| formula | symmetry | case | method | remark | result |
|---|---|---|---|---|---|
| hexagonal Si3C | P-6m2 | carbon-site oxygen (OC), 1 of 8 replaced | DFT-LDA | - | density of states within about 0.4 eV of the Fermi energy 0.149 states/eV per atom |
| ZrTi2Fe3 | P4/mmm | - | r²SCAN | without LO-TO splitting | highest optical phonon frequency at Γ 373 cm-1 |
| monoclinic SrPdPO5 | C2/c | - | HISS | doubtful: a missing or small moment may come from starting with too little spin, or none | density of states within about 0.4 eV of the Fermi energy 0.060 states/eV per atom |
| monoclinic Co-Ni-Cu-Ru compound Co4Ni4CuRu5 | Pm | - | SevenNet-0 (machine-learned potential) | - | average volume per atom 12.1 Å3/atom |
| TiAg4 | I4/m | - | GGA-PBEsol | - | bulk modulus K 131 GPa |
| trigonal Cu-Pd-Au compound CuPdAu7 | P312 | - | EAM (force field) | - | isotropic shear modulus μ (Hill approximation) 33.04 GPa; isotropic Young's modulus in the Voigt–Reuss–Hill (VRH) scheme 93.03 GPa; maximum phonon frequency at Γ (simulation cell) 151.7 cm-1; mixing energy relative to Pd2Au7 and Cu2Au7 in the P-31m structure -0.792 meV/atom; Poisson's ratio (Voigt–Reuss–Hill average) 0.408; vL (polycrystal) 3.466 km/s |
| Zr2TeSe3 | Cm | - | GGA-PBEsol | - | vL (polycrystal) 4.346 km/s; speed of sound (shear waves, polycrystal) 2.295 km/s; θD from elastic constants 273.0 K |
| MgCd3STe3 | P3m1 | (11-20) surface, 4.5 Å film | DFT-LDA | doubtful: it includes the strain energy of another functional's geometry | surface energy 0.37 J/m² |
| Ta-Co-Ni compound TaCoNi2 | - | (100)-oriented film, approximately 7 Å thick, with Mn on the outermost Co sites | HSE | - | calculated energy gap 0.00 eV |
| tetragonal HfMnIr2Co2Al2 | P-4m2 | neutral cobalt on the hafnium site (CoHf), calculated in a cell of 32 atoms | DFT-LDA | - | density of states within about 0.4 eV of the Fermi energy 0.527 states/eV per atom; degree of spin polarisation around EF 11.67 %; M_tot per cell 22.5 μB; largest on-site spin moment 3.095 μB |
| hexagonal niobium molybdenum aluminum carbide (Nb2Mo2AlC3) | P6_3/mmc | - | HSE | - | density of states within about 0.4 eV of the Fermi energy 0.359 states/eV per atom |
| Sc3HfZn4 | P4/mmm | neutral Sc vacancy (site 1 of 2), 32-atom cell | BEEF-vdW | - | density of states within about 0.4 eV of the Fermi energy 0.863 states/eV per atom |
| monoclinic Ba2SnGeO6 | P2_1 | - | SevenNet-0+D3(BJ) (machine-learned potential) | - | average volume per atom 18.1 Å3/atom |
| orthorhombic Fe-Co-Ir compound Fe4CoIr7 | Cmmm | - | GGA-PBEsol | not the ground state | average volume per atom 12.7 Å3/atom |
| hexagonal Fe-Co compound Fe2Co(11-20) surface | P-6m2 | film thickness 3.6 Å | EAM (force field) | - | surface energy 1.87 J/m² |
| Ra2LuSbO6 | Fm-3m | Ba substituting for Ra, 25% Ba | HSE | - | calculated largest eigenvalue gap in the neighborhood of the Fermi level 5.206 eV; calculated energy of the lowest unoccupied state relative to the highest occupied state 5.206 eV |